HSE gives cesium tin arsenide (Cs$_{2}$SnAs$_{2}$) [#72] a calculated band-gap energy of 1.68 eV.
r²SCAN predicts that lanthanum manganese carbide (LaMn$_{2}$C$_{2}$) [#139] has a saturation magnetic polarisation J$_{s}$ of 0.57 T and a spin polarization ratio at the Fermi level of -39 %.
r²SCAN gives the Nb-Co-Ni compound Nb$_{2}$CoNi$_{3}$ [#194] a CIE L* of 84, a color coordinate a* of 1, a b* coordinate in CIELAB colour space of 4 and a C* value in CIELAB color space of 4.
r²SCAN predicts that ordered Sc$_{1.5}$In$_{0.5}$N [#194] has an absorption cross section per unit volume of a small sphere in water from 400 to 700 nm of 24 μm²/μm³ and an absorption cross section per unit volume of a small sphere in water from 700 to 1350 nm of 7.1 μm²/μm³.
r²SCAN gives the Cr-Rh-Ir compound CrRh$_{9}$Ir$_{2}$ [#123] a partial DOS of Cr 3d states at E$_{F}$ per eV and Cr atom of 0.88, a partial DOS of Rh 4d states at E$_{F}$ per eV and Rh atom of 0.97 and a partial DOS of Ir 5d states at E$_{F}$ per eV and Ir atom of 1.11.
r²SCAN gives the Ca-Ag-Al compound Ca$_{2}$Ag$_{2}$Al$_{3}$ [#12] a spectral extent of optical hyperbolicity of 0.00 eV and an interband ε$_{2}$ averaged over 800–2500 nm of 38.
r²SCAN+U predicts that magnesium zinc chromium oxide (Mg$_{30}$ZnCrO$_{32}$) [#123] has a m$_{e}$* (∥ ab) of 23 m_0.
r²SCAN predicts that zirconium aluminum sulfide (Zr$_{3}$AlS) [#63] has a C44 of 59.0 GPa, a C55 of 73.6 GPa and a C66 of 110 GPa.
r²SCAN predicts that Ti5Ru6Sb [Immm] has a reflectance at a wavelength of 450 nm of 60 %, a reflectance at a wavelength of 550 nm of 57 %, a reflectance at a wavelength of 633 nm of 56 % and a reflectance at a wavelength of 650 nm of 56 %.
r²SCAN gives SrPtSn2 [P21/m] a wavelength of the reflectance dip of 620 nm and a reflectance at the dip of 42 %.
r²SCAN gives SrYMnS4 [P-1] a bulk modulus B of 43 GPa.
r²SCAN predicts that the Ba-In-Sn compound BaInSn$_{4}$ [#71] has an In quadrupolar coupling constant C$_{Q}$ (absolute value) of 97.0 MHz, a highest nuclear quadrupole resonance frequency of indium of 14.8 MHz, a Sn-site V$_{zz}$ of 9.36 ×10²¹ V/m² and an electric field gradient asymmetry η at the tin nucleus of 0.83.
r²SCAN+rVV10 gives C$_{15}$H$_{13}$NO [#9] a bulk modulus B of 13 GPa.
r²SCAN predicts that the Sr-Rh-Zn compound SrRh$_{2}$Zn$_{2}$ [#139] has a Sr-site V$_{zz}$ of 2.55 ×10²¹ V/m², an electric field gradient asymmetry η at the strontium nucleus of 0.00, a Sr quadrupolar coupling constant C$_{Q}$ (absolute value) of 18.8 MHz, a highest nuclear quadrupole resonance frequency of strontium of 3.14 MHz, a Rh-site V$_{zz}$ of 3.31 ×10²¹ V/m² and an electric field gradient asymmetry η at the rhodium nucleus of 0.00.
r²SCAN+rVV10 predicts that Ba4Sb3 [I-43d] has an average volume per atom of 40.7 Å³/atom.
r²SCAN predicts that the Ho-In compound Ho$_{5}$In$_{3}$ [#140] has a spectral extent of optical hyperbolicity of 0.00 eV and an interband ε$_{2}$ averaged over 800–2500 nm of 35.